Computed values

Experimentally, Si (P63/mmc) has a = 3.8, c = 6.28 Å (δ, hP4, metastable, decompressed from β-Si). Experimentally, Si (diamond type, Fd-3m) has a density of 2.33 g/cm³. Within PBEsol, hexagonal diamond Si [P63/mmc] is found to have a lattice constant a of 3.827 Å, a lattice constant c of 6.325 Å, a density of 2.325 g/cm³, a mean distance to the nearest neighbour of 2.349 Å and a shortest distance between two atoms other than H of 2.349 Å.

Within PBEsol, a (010)-oriented surface of Ge1 N4 Si2 [P21/m] (4.4-Å-thick slab) is found to have a surface energy of 2.75 J/m2.

Within PBE, a P atom occupying a Si lattice site (P_Si) in 3C-SiC (1 out of 16) is found to have a lattice constant a of 4.367 Å, a mean distance from the doped site to its 4 nearest neighbours of 1.829 Å and a change in volume per atom of -0.831 %.

A (010)-oriented surface of C5 Nb2 Ta3 [Immm] (8.9-Å-thick slab) was studied in PBE (remark: doubtful: it includes the strain energy of another functional's geometry), where its surface energy equals 1.52 J/m2.

Within PBEsol, a (010)-oriented surface of Ge1 Ni1 Ti1 [Pnma] (5.6-Å-thick slab) is found to have a work function of 4.61 eV.

A (001)-oriented surface of Bi1 S2 [C2/m] (4.4-Å-thick slab) was studied in PBEsol, where its ionization potential equals 5.54 eV.

The (010) surface of Ba2LaTaO6 [C2/m] (6.1 Å film) was studied in PBE, where its surface energy equals 0.90 J/m2.

Measurements on YVO4 (I41/amd) find a band gap of 3.7 eV (host lattice of activated phosphor). wakefieldite (YVO4) was studied in PW91, where its calculated band gap equals 2.79 eV.

Within LDA, a (001)-oriented surface of Mo2 Si6 Ti1 [C222] (19.5-Å-thick slab) is found to have a work function of 4.74 eV.

A (110)-oriented surface of Cu1 Li1 O1 [I4/mmm] (12.0-Å-thick slab) was studied in rigid-ion Morse (force field), where its surface energy equals 0.32 J/m2.

Within PBEsol, Li1 N4 Na1 Nb2 [P2/m] is found to have a volume of 11.1 Å³/atom.

A Ga atom occupying a Hg lattice site (Ga_Hg) in Cd1 Hg1 Se3 Zn1 [Imm2] (1 out of 5) was studied in SevenNet-0 (machine-learned potential), where its substitution energy equals -0.91 eV.

La1 Pd1 Ru1 Sn2 [I-4m2] was studied in PET-MAD-S 1.6 (machine-learned potential), where its elastic constant C44 equals 25.41 GPa.

Within PBE+D3, the (010) surface of Mg4CdO5 [Immm] (8.8 Å film) (remark: doubtful: it includes the strain energy of another functional's geometry) is found to have a surface energy of 1.16 J/m2.

Within PET-OMAD-S (machine-learned potential), Al8 Nb3 Ta1 [Cm] is found to have a formation energy of -0.32 eV/atom.

Within r2SCAN, a H atom occupying an O lattice site (H_O) (next to 1 Ge, 1 Si and 1 Sn) in Ge1 O8 Si2 Sn1 [Cmm2] (x_H = 6.25%) (remark: doubtful) is found to have a net spin moment of the cell of 0.497 μB and a largest spin moment on one atom of 0.144 μB.